Relaxed structures from a DFT study of Sc on Si's site at the C core of the Frank partial of vacancy type in SiC (P63mc)

They can include metastable forms and reference structures, such as a clean host or a free molecule. Learned potentials proposed many of the starting structures, and made any amorphous part.

The defect in the dipole's cell (C360ScSi359, charge +2, net moment 1 μB), relaxed in r2SCAN:
720
Lattice="15.9459 -19.0004 0.0069 16.0182 19.0004 0.1043 0 0 12.3107" pbc="T T T"
C 15.936 -9.074 0.032
C 14.198 -6.492 0.05
C 21.251 -8.986 0.053
Si 19.47 -8.429 0.05
C 19.48 -6.542 0.072
Si 15.983 -5.932 0.068
Si 21.233 -5.865 0.075
C 16.032 -4.06 0.103
C 21.252 -3.998 0.094
C 10.721 -3.726 0.066
Si 17.795 -3.439 0.109
Si 12.558 -3.349 0.1
C 17.874 -1.565 0.148
Si 21.352 -0.916 0.15
C 8.985 2.885 0.112
Si 10.739 3.763 0.145
Si 21.248 3.988 0.146
Si 16.034 4.059 0.148
C 10.691 5.616 0.112
Si 7.117 5.775 0.065
C 21.276 5.846 0.106
C 16.01 5.93 0.12
Si 12.462 6.384 0.115
Si 17.771 6.571 0.114
C 7.126 7.674 0.061
C 12.469 8.261 0.094
C 17.768 8.462 0.09
Si 10.662 8.692 0.085
Si 15.992 9.08 0.09
C 10.663 10.575 0.064
C 12.698 -1.518 0.181
Si 10.995 -0.885 0.237
Si 16.134 -0.937 0.158
C 16.125 0.928 0.187
Si 14.39 1.551 0.199
Si 19.539 1.551 0.218
C 14.294 3.41 0.155
C 19.493 3.419 0.153
C 11.018 0.906 0.265
C 21.28 0.912 0.301
Si 9.21 1.053 0.36
Sc 6.385 0.332 1.039
C 25.269 0.454 1.346
C 8.009 -3.351 1.397
Si 4.437 -2.302 1.443
C 4.345 -0.412 1.41
Si 0.779 0.325 1.442
C 16.782 -16.75 1.48
C 18.618 -14.19 1.529
C 13.234 -14.041 1.505
Si 15.033 -13.488 1.519
C 15.042 -11.571 1.546
C 9.731 -11.107 1.52
Si 13.286 -10.828 1.538
C 7.945 -8.399 1.502
Si 11.516 -8.158 1.54
C 6.168 -5.687 1.481
Si 7.976 -5.255 1.46
C 2.615 -2.927 1.452
Si 24.213 -1.093 1.54
C 30.888 -0.306 1.544
Si 27.196 0.53 1.483
C 6.351 2.531 1.524
Si 2.663 2.887 1.49
Si 20.399 -13.489 1.559
C 20.399 -11.567 1.576
Si 18.604 -10.987 1.565
C 18.596 -9.089 1.583
C 13.267 -8.935 1.556
C 23.924 -8.737 1.601
Si 16.828 -8.456 1.578
Si 22.115 -8.3 1.597
C 16.844 -6.566 1.604
C 22.117 -6.432 1.611
C 11.524 -6.274 1.558
Si 18.608 -5.936 1.614
Si 13.343 -5.839 1.592
Si 23.862 -5.711 1.601
C 18.646 -4.063 1.641
C 13.4 -3.987 1.637
C 23.843 -3.888 1.599
Si 15.185 -3.422 1.648
Si 20.394 -3.407 1.642
Si 9.819 -3.037 1.605
Si 25.493 -2.982 1.594
C 29.107 -2.929 1.569
C 27.367 2.516 1.567
Si 29.191 3.025 1.581
Si 8.02 3.378 1.633
Si 23.877 3.795 1.579
C 8.046 5.268 1.617
C 23.934 5.64 1.59
Si 25.755 5.997 1.604
Si 9.781 6.122 1.644
Si 20.415 6.505 1.643
C 9.801 7.999 1.626
Si 7.982 8.387 1.606
C 15.122 8.425 1.633
C 20.417 8.385 1.622
Si 23.994 8.713 1.61
Si 13.331 8.948 1.63
Si 18.655 9.075 1.625
C 13.318 10.849 1.608
C 18.641 10.973 1.607
Si 11.511 11.306 1.602
Si 22.202 11.403 1.604
Si 16.856 11.63 1.605
C 11.493 13.228 1.59
C 16.836 13.548 1.585
Si 13.22 14.095 1.583
Si 18.632 14.164 1.582
Si 14.972 16.756 1.56
C 15.276 -1.555 1.695
C 20.49 -1.545 1.682
Si 13.551 -0.92 1.72
Si 18.729 -0.938 1.691
C 13.554 0.924 1.741
C 18.698 0.926 1.746
Si 16.96 1.563 1.725
C 11.676 3.32 1.694
C 16.896 3.438 1.69
C 22.093 3.355 1.689
Si 13.412 3.994 1.689
Si 18.642 4.056 1.687
C 13.371 5.844 1.658
C 18.641 5.929 1.656
Si 15.127 6.539 1.655
C 9.928 -1.192 1.786
Si 11.816 1.507 1.792
Si 22.166 1.513 1.877
C 8.71 -0.132 2.061
C 7.334 -0.676 2.643
Si 24.489 1.269 2.832
Si 7.18 -2.552 2.901
Si 3.528 0.294 2.935
C 14.042 -16.692 3.012
Si 15.874 -16.096 3.024
Si 12.383 -13.302 3.048
Si 8.849 -7.865 3.041
C 8.837 -5.967 3.019
Si 5.309 -4.961 3.013
C 5.342 -3.024 2.977
C 1.684 -0.324 2.983
C 28.063 -0.27 3.045
C 3.585 2.246 3.016
Si 5.395 2.98 3.042
C 15.914 -14.171 3.054
Si 17.712 -13.549 3.071
C 17.717 -11.63 3.098
C 12.383 -11.39 3.073
Si 15.942 -10.969 3.09
Si 21.26 -10.871 3.127
Si 10.638 -10.578 3.062
C 15.936 -9.073 3.11
C 21.251 -8.985 3.132
C 10.602 -8.687 3.072
Si 14.179 -8.371 3.102
Si 19.47 -8.429 3.128
Si 24.796 -8.036 3.142
C 14.198 -6.491 3.127
C 19.48 -6.542 3.149
C 24.797 -6.164 3.14
Si 15.983 -5.932 3.145
Si 10.663 -5.585 3.096
Si 26.515 -5.267 3.136
C 10.71 -3.713 3.146
Si 22.988 -3.319 3.137
C 26.485 -3.318 3.13
Si 28.164 -2.321 3.103
C 23.156 -1.424 3.11
Si 29.963 0.358 3.081
C 24.698 3.087 3.098
Si 26.548 3.32 3.116
C 5.367 4.929 3.105
C 26.601 5.24 3.138
Si 7.112 5.774 3.146
Si 23.074 6.323 3.14
C 7.125 7.675 3.144
C 23.076 8.196 3.147
C 10.663 10.575 3.144
C 21.303 10.838 3.145
C 15.973 10.981 3.148
Si 14.175 11.557 3.143
Si 19.537 11.58 3.143
C 14.144 13.497 3.125
C 19.525 13.497 3.123
Si 15.928 14.187 3.121
C 15.897 16.115 3.102
Si 17.72 16.748 3.091
Si 21.233 -5.865 3.153
C 16.032 -4.06 3.18
C 21.253 -3.998 3.172
Si 17.795 -3.439 3.186
Si 12.549 -3.344 3.179
C 17.873 -1.565 3.225
Si 16.133 -0.936 3.234
Si 21.352 -0.916 3.227
C 8.99 2.886 3.183
C 14.293 3.41 3.231
C 19.493 3.419 3.231
Si 10.734 3.761 3.222
Si 21.249 3.988 3.223
Si 16.034 4.059 3.225
C 10.693 5.616 3.189
C 21.276 5.846 3.184
C 16.01 5.931 3.198
Si 12.461 6.383 3.193
Si 17.771 6.571 3.191
C 12.469 8.261 3.173
C 17.768 8.462 3.168
Si 10.662 8.692 3.163
Si 21.321 8.949 3.157
Si 15.992 9.08 3.168
C 12.678 -1.513 3.257
Si 10.966 -0.877 3.31
C 16.123 0.929 3.261
Si 14.387 1.552 3.271
Si 19.54 1.552 3.294
C 11.025 0.912 3.354
C 21.281 0.912 3.378
Si 9.212 1.05 3.446
Si 6.319 0.22 4.258
C 4.476 -0.364 4.44
C 25.268 0.454 4.425
Si 7.971 -5.253 4.543
C 7.999 -3.357 4.484
C 2.624 -2.906 4.528
Si 4.452 -2.317 4.5
Si 0.776 0.325 4.519
C 16.78 -16.751 4.559
C 18.615 -14.192 4.608
C 13.233 -14.041 4.583
Si 15.032 -13.488 4.596
Si 20.395 -13.487 4.639
C 15.042 -11.571 4.624
C 9.73 -11.107 4.597
Si 18.603 -10.986 4.645
Si 13.286 -10.827 4.616
C 13.267 -8.935 4.633
C 7.945 -8.399 4.579
Si 11.516 -8.157 4.616
C 11.524 -6.272 4.633
C 6.164 -5.69 4.558
C 29.107 -2.929 4.648
Si 24.212 -1.093 4.618
C 30.885 -0.305 4.628
Si 27.196 0.53 4.562
C 6.345 2.307 4.556
C 27.367 2.516 4.645
Si 2.662 2.884 4.555
Si 14.972 16.757 4.638
C 20.396 -11.566 4.662
C 18.596 -9.089 4.661
C 23.924 -8.738 4.68
Si 16.828 -8.456 4.656
Si 22.116 -8.3 4.676
C 16.845 -6.567 4.68
C 22.117 -6.432 4.689
Si 18.609 -5.937 4.691
Si 13.342 -5.839 4.667
Si 23.862 -5.711 4.68
C 18.647 -4.063 4.718
C 13.4 -3.986 4.711
C 23.843 -3.888 4.677
Si 15.184 -3.421 4.723
Si 20.395 -3.407 4.719
Si 9.806 -3.03 4.689
Si 25.493 -2.981 4.672
Si 29.191 3.025 4.659
Si 8.028 3.324 4.696
Si 23.877 3.795 4.657
C 8.029 5.231 4.694
C 23.933 5.639 4.668
C 13.373 5.845 4.736
C 18.641 5.929 4.734
Si 25.755 5.997 4.681
Si 9.778 6.109 4.719
Si 15.128 6.54 4.733
Si 20.415 6.505 4.72
C 9.797 7.991 4.704
Si 7.981 8.385 4.684
C 15.123 8.425 4.711
C 20.417 8.385 4.7
Si 23.994 8.713 4.687
Si 13.331 8.948 4.707
Si 18.655 9.075 4.703
C 13.318 10.849 4.686
C 18.64 10.972 4.686
Si 11.511 11.305 4.681
Si 22.201 11.402 4.681
Si 16.858 11.633 4.683
C 11.493 13.228 4.669
C 16.84 13.554 4.663
Si 13.22 14.095 4.661
Si 18.638 14.169 4.656
C 15.274 -1.555 4.769
C 20.491 -1.546 4.759
Si 13.548 -0.918 4.792
Si 18.731 -0.938 4.767
C 13.566 0.925 4.819
C 18.699 0.926 4.822
Si 16.961 1.564 4.799
C 11.68 3.323 4.771
C 16.896 3.438 4.767
C 22.092 3.355 4.767
Si 13.414 3.995 4.765
Si 18.642 4.056 4.765
C 9.919 -1.185 4.891
Si 11.831 1.51 4.862
Si 22.165 1.513 4.955
C 8.746 -0.1 5.152
C 7.28 -0.568 5.647
Si 24.488 1.269 5.91
Si 7.175 -2.537 5.965
C 1.719 -0.324 6.046
Si 3.561 0.307 6.006
C 14.042 -16.692 6.09
Si 15.875 -16.095 6.101
C 15.912 -14.171 6.132
Si 17.71 -13.552 6.147
Si 12.383 -13.302 6.125
Si 10.638 -10.578 6.139
C 10.602 -8.688 6.148
Si 8.85 -7.868 6.118
C 8.839 -5.971 6.095
Si 5.313 -4.961 6.087
C 5.344 -3.013 6.051
C 28.063 -0.269 6.124
C 3.588 2.24 6.089
Si 5.398 2.921 6.103
C 17.716 -11.633 6.176
C 12.383 -11.39 6.15
Si 15.941 -10.97 6.168
Si 21.261 -10.873 6.204
C 15.936 -9.074 6.188
C 21.253 -8.987 6.211
Si 14.18 -8.371 6.178
Si 19.471 -8.431 6.206
Si 24.797 -8.037 6.22
C 14.2 -6.492 6.202
C 19.481 -6.543 6.227
C 24.798 -6.164 6.218
Si 15.984 -5.933 6.222
Si 21.233 -5.865 6.231
Si 10.665 -5.588 6.171
Si 26.515 -5.266 6.214
C 21.252 -3.998 6.25
C 10.713 -3.716 6.22
Si 22.987 -3.319 6.215
C 26.485 -3.317 6.208
Si 28.164 -2.321 6.182
C 23.155 -1.424 6.188
Si 29.964 0.358 6.16
C 24.698 3.087 6.175
Si 26.548 3.32 6.193
C 5.381 4.883 6.163
C 26.601 5.24 6.216
Si 7.113 5.758 6.22
Si 23.074 6.323 6.218
C 7.126 7.663 6.22
C 23.076 8.195 6.224
C 17.768 8.462 6.246
Si 10.661 8.689 6.24
Si 21.32 8.949 6.234
Si 15.993 9.081 6.246
C 10.663 10.573 6.221
C 21.303 10.838 6.223
C 15.974 10.983 6.226
Si 14.176 11.558 6.221
Si 19.538 11.581 6.22
C 14.147 13.499 6.203
C 19.528 13.502 6.201
Si 15.931 14.19 6.199
C 15.904 16.119 6.179
Si 17.729 16.75 6.169
C 16.034 -4.061 6.255
Si 17.796 -3.439 6.262
Si 12.553 -3.345 6.254
C 17.876 -1.566 6.3
C 12.687 -1.515 6.336
Si 16.138 -0.936 6.307
Si 21.352 -0.916 6.305
C 16.13 0.929 6.338
Si 14.398 1.553 6.346
C 8.995 2.887 6.266
C 14.296 3.411 6.308
C 19.492 3.419 6.308
Si 10.744 3.766 6.298
Si 21.248 3.988 6.301
Si 16.036 4.06 6.302
C 10.692 5.616 6.266
C 21.276 5.846 6.262
C 16.011 5.931 6.276
Si 12.463 6.384 6.27
Si 17.772 6.572 6.269
C 12.469 8.261 6.25
Si 10.981 -0.876 6.389
C 11.054 0.914 6.433
Si 19.539 1.551 6.372
C 21.28 0.912 6.456
Si 9.258 1.073 6.516
Si 6.331 0.247 7.346
C 8.005 -3.344 7.55
C 4.498 -0.358 7.523
C 25.268 0.455 7.502
C 16.786 -16.751 7.635
C 6.168 -5.686 7.634
Si 7.975 -5.252 7.611
C 2.632 -2.902 7.607
Si 4.46 -2.316 7.58
Si 0.796 0.326 7.593
Si 27.195 0.531 7.639
C 6.353 2.294 7.639
Si 2.664 2.882 7.634
C 18.618 -14.197 7.683
C 13.233 -14.041 7.66
Si 15.031 -13.488 7.674
Si 20.403 -13.51 7.707
C 15.041 -11.571 7.701
C 20.401 -11.582 7.733
C 9.731 -11.107 7.674
Si 18.605 -10.993 7.721
Si 13.286 -10.828 7.693
C 18.598 -9.093 7.738
C 13.268 -8.936 7.71
Si 16.829 -8.458 7.733
C 7.944 -8.401 7.655
Si 11.518 -8.16 7.692
C 11.528 -6.278 7.707
Si 13.346 -5.842 7.742
Si 25.492 -2.981 7.749
C 29.11 -2.927 7.725
Si 24.212 -1.093 7.696
C 30.899 -0.304 7.702
C 27.367 2.516 7.723
Si 29.191 3.026 7.737
Si 23.876 3.795 7.735
C 23.933 5.639 7.745
C 11.495 13.228 7.746
C 16.843 13.557 7.741
Si 13.222 14.096 7.738
Si 18.641 14.17 7.735
Si 14.977 16.758 7.716
C 23.924 -8.741 7.757
Si 22.117 -8.3 7.753
C 16.845 -6.568 7.758
C 22.117 -6.432 7.766
Si 18.609 -5.937 7.769
Si 23.862 -5.711 7.757
C 18.646 -4.063 7.796
C 13.407 -3.99 7.785
C 23.843 -3.887 7.754
Si 15.19 -3.423 7.799
Si 20.394 -3.407 7.796
Si 9.82 -3.043 7.763
C 15.288 -1.557 7.843
C 20.491 -1.546 7.837
Si 18.73 -0.938 7.845
Si 8.034 3.324 7.777
C 11.685 3.327 7.848
C 16.896 3.438 7.845
C 22.092 3.355 7.844
Si 13.42 3.998 7.843
Si 18.642 4.056 7.843
C 8.029 5.226 7.772
C 13.374 5.847 7.814
C 18.641 5.929 7.812
Si 25.755 5.997 7.759
Si 9.779 6.109 7.797
Si 15.129 6.541 7.811
Si 20.415 6.505 7.798
C 9.797 7.99 7.781
Si 7.981 8.382 7.76
C 15.123 8.427 7.789
C 20.417 8.386 7.778
Si 23.993 8.712 7.764
Si 13.331 8.949 7.785
Si 18.656 9.075 7.781
C 13.319 10.85 7.764
C 18.641 10.974 7.764
Si 11.511 11.305 7.758
Si 22.202 11.402 7.759
Si 16.859 11.634 7.761
Si 13.568 -0.918 7.863
C 13.583 0.925 7.895
C 18.699 0.925 7.901
Si 11.857 1.518 7.935
Si 16.96 1.563 7.879
C 9.934 -1.198 7.969
Si 22.165 1.513 8.033
C 8.756 -0.168 8.242
C 7.335 -0.611 8.668
Si 7.186 -2.56 9.046
Si 24.487 1.27 8.988
C 5.352 -3.011 9.13
C 1.73 -0.323 9.127
Si 3.57 0.313 9.096
C 14.044 -16.691 9.166
Si 15.877 -16.095 9.178
C 15.914 -14.172 9.208
Si 17.711 -13.553 9.224
Si 12.383 -13.302 9.203
C 12.384 -11.39 9.228
Si 15.941 -10.97 9.245
Si 10.638 -10.579 9.217
C 10.604 -8.689 9.225
Si 8.851 -7.872 9.192
C 8.845 -5.977 9.165
Si 10.672 -5.598 9.244
Si 5.316 -4.963 9.167
C 28.064 -0.268 9.199
Si 29.966 0.359 9.234
C 3.592 2.241 9.17
Si 5.396 2.923 9.188
C 5.384 4.879 9.241
Si 17.735 16.751 9.25
C 17.716 -11.634 9.252
Si 21.261 -10.874 9.277
C 15.936 -9.074 9.265
C 21.253 -8.988 9.285
Si 14.18 -8.372 9.256
Si 19.471 -8.431 9.283
Si 24.797 -8.037 9.296
C 14.199 -6.492 9.281
C 19.48 -6.543 9.305
C 24.798 -6.164 9.295
Si 15.984 -5.933 9.3
Si 21.233 -5.865 9.308
Si 26.515 -5.266 9.291
C 16.033 -4.061 9.334
C 21.252 -3.998 9.327
C 10.729 -3.732 9.288
Si 12.566 -3.352 9.327
Si 17.796 -3.439 9.341
Si 22.987 -3.319 9.292
C 26.486 -3.317 9.285
Si 28.165 -2.32 9.258
C 23.155 -1.424 9.265
C 8.998 2.88 9.344
C 24.697 3.087 9.253
Si 26.548 3.32 9.271
C 26.601 5.24 9.294
C 10.692 5.616 9.344
Si 7.115 5.76 9.297
C 21.276 5.846 9.339
Si 23.074 6.323 9.296
Si 12.463 6.385 9.348
Si 17.772 6.572 9.347
C 7.126 7.663 9.297
C 23.076 8.195 9.302
C 12.469 8.261 9.328
C 17.768 8.463 9.324
Si 10.661 8.689 9.318
Si 21.321 8.949 9.312
Si 15.993 9.082 9.323
C 10.663 10.573 9.298
C 21.304 10.839 9.3
C 15.975 10.984 9.303
Si 14.177 11.559 9.299
Si 19.539 11.582 9.299
C 14.148 13.5 9.28
C 19.531 13.503 9.279
Si 15.933 14.191 9.277
C 15.908 16.12 9.258
C 17.876 -1.566 9.38
C 12.718 -1.522 9.401
Si 11.03 -0.881 9.449
Si 16.137 -0.937 9.388
Si 21.351 -0.916 9.383
C 16.129 0.928 9.42
Si 14.396 1.552 9.43
C 14.295 3.41 9.388
C 19.493 3.419 9.386
Si 10.749 3.767 9.376
Si 21.248 3.988 9.379
Si 16.036 4.059 9.381
C 16.011 5.931 9.353
C 11.075 0.911 9.489
C 21.279 0.912 9.534
Si 19.539 1.551 9.451
Si 9.289 1.071 9.579
Si 6.325 0.276 10.42
C 8.033 -3.38 10.612
C 4.516 -0.355 10.623
C 25.268 0.454 10.579
C 16.786 -16.75 10.712
C 13.234 -14.041 10.738
C 7.947 -8.399 10.733
C 6.172 -5.686 10.713
Si 7.986 -5.272 10.686
C 2.637 -2.898 10.687
Si 4.469 -2.316 10.664
Si 0.784 0.327 10.669
Si 27.196 0.531 10.716
C 6.358 2.299 10.735
Si 2.667 2.884 10.72
C 18.618 -14.194 10.759
Si 15.032 -13.488 10.751
Si 20.397 -13.491 10.779
C 15.042 -11.571 10.779
C 20.397 -11.569 10.803
C 9.731 -11.107 10.752
Si 18.603 -10.987 10.796
Si 13.286 -10.828 10.771
C 18.596 -9.09 10.815
C 13.268 -8.936 10.788
C 23.924 -8.738 10.833
Si 16.828 -8.456 10.811
Si 22.116 -8.3 10.829
Si 11.517 -8.16 10.772
C 16.844 -6.566 10.836
C 22.117 -6.432 10.844
C 11.526 -6.277 10.788
Si 18.608 -5.937 10.847
Si 13.344 -5.841 10.823
Si 23.862 -5.711 10.834
C 23.843 -3.888 10.832
Si 9.847 -3.063 10.827
Si 25.492 -2.981 10.826
C 29.109 -2.928 10.802
Si 24.212 -1.093 10.773
C 30.892 -0.304 10.774
C 27.368 2.516 10.8
Si 29.191 3.026 10.814
Si 23.877 3.795 10.812
C 8.029 5.231 10.848
C 23.934 5.64 10.823
Si 25.755 5.997 10.837
Si 7.981 8.385 10.837
Si 23.994 8.713 10.842
C 13.318 10.85 10.84
C 18.642 10.974 10.841
Si 11.511 11.306 10.835
Si 22.202 11.402 10.837
Si 16.86 11.634 10.839
C 11.494 13.228 10.823
C 16.844 13.558 10.82
Si 13.221 14.096 10.816
Si 18.644 14.173 10.815
Si 14.975 16.758 10.792
C 18.646 -4.063 10.874
C 13.404 -3.989 10.867
Si 15.188 -3.423 10.879
Si 20.394 -3.407 10.875
C 15.283 -1.556 10.926
C 20.49 -1.546 10.916
Si 13.561 -0.921 10.95
Si 18.73 -0.938 10.924
Si 8.041 3.332 10.862
C 11.68 3.323 10.929
C 16.896 3.438 10.924
C 22.092 3.355 10.922
Si 13.417 3.996 10.922
Si 18.642 4.056 10.921
C 13.373 5.845 10.891
C 18.641 5.929 10.89
Si 9.78 6.111 10.876
Si 15.128 6.54 10.888
Si 20.415 6.505 10.876
C 9.797 7.991 10.859
C 15.123 8.426 10.866
C 20.417 8.386 10.855
Si 13.331 8.949 10.862
Si 18.656 9.076 10.859
C 10.014 -1.221 11.002
C 13.567 0.922 10.98
C 18.698 0.925 10.98
Si 11.836 1.512 11.021
Si 16.96 1.563 10.959
C 8.843 -0.221 11.149
Si 22.165 1.513 11.11
C 7.504 -0.702 11.485
Si 7.217 -2.587 12.099
Si 24.488 1.269 12.065
C 14.043 -16.692 12.244
Si 5.319 -4.956 12.247
C 5.364 -2.994 12.208
C 1.696 -0.324 12.194
Si 3.534 0.3 12.209
Si 15.876 -16.095 12.256
C 15.915 -14.171 12.286
Si 17.712 -13.55 12.303
Si 12.384 -13.302 12.281
C 17.717 -11.631 12.329
C 12.384 -11.39 12.306
Si 15.942 -10.969 12.323
Si 10.638 -10.579 12.295
C 10.604 -8.688 12.305
Si 14.179 -8.371 12.335
Si 8.851 -7.869 12.274
C 8.842 -5.973 12.25
Si 10.668 -5.594 12.329
Si 28.164 -2.321 12.336
C 23.155 -1.424 12.343
C 28.064 -0.269 12.277
Si 29.965 0.359 12.312
C 3.593 2.247 12.256
Si 5.395 2.987 12.3
C 24.698 3.087 12.331
Si 26.548 3.32 12.349
C 5.372 4.926 12.304
C 15.901 16.117 12.334
Si 17.727 16.747 12.331
Si 21.26 -10.871 12.354
Si 24.797 -8.036 12.374
C 24.797 -6.164 12.372
Si 26.515 -5.266 12.369
Si 22.987 -3.319 12.37
C 26.485 -3.317 12.362
C 26.601 5.24 12.371
Si 23.075 6.323 12.373
C 23.077 8.196 12.38
Si 21.321 8.949 12.39
C 21.304 10.838 12.378
C 15.973 10.982 12.38
Si 14.176 11.558 12.376
Si 19.54 11.583 12.376
C 14.146 13.498 12.357
C 19.533 13.505 12.357
Si 15.93 14.188 12.355
